{"compound": "(010) HgBa2O2Br2 surface", "space_group": "C2/m", "system": "6.4 Å film", "method": "GGA-PBEsol", "ionisation energy [eV]": 4.78}
{"compound": "Ga2ZnAu2La", "space_group": "P-3m1", "method": "GGA-PBEsol", "average volume per atom [Å³ per atom]": 19.4}
{"compound": "Al3Ga2In3As8", "space_group": "Cm", "system": "Cd_Ga (site 1 of 2), 1 in 6", "method": "HSE", "calculated largest gap near E_F [eV]": 0.988, "calculated energy of the lowest unoccupied state relative to the highest occupied state [eV]": 0.000}
{"compound": "MoW2Ta", "space_group": "P4mm", "method": "EAM (force field)", "bulk modulus K [GPa]": 261}
{"compound": "WNbS2Se2", "space_group": "Cm", "system": "Vac_S (q = 0) (site 4 of 4), 24-atom cell", "method": "GFN1-xTB (tight binding)", "electronic DOS in a window of about ±0.4 eV centered on the Fermi energy [states/eV per atom]": 0.511}
{"compound": "ZnAlSbTe", "space_group": "R3m", "method": "HSE12", "calculated band gap [eV]": 2.27}
{"compound": "SrNiSi2", "space_group": "R3m", "system": "neutral Sr vacancy, 32-atom cell, from the pure elements", "method": "GGA-PBEsol", "defect formation energy [eV]": 2.45}
{"compound": "LiRbTeCl6", "space_group": "P312", "system": "Cl_i (q = 0), 27-atom cell", "method": "DD-PBE0", "calculated energy of the lowest unoccupied state relative to the highest occupied state [eV]": 3.664, "net spin magnetization integrated over the cell [μ_B]": 1, "largest single-site spin moment (m_max) [μ_B]": 0.569}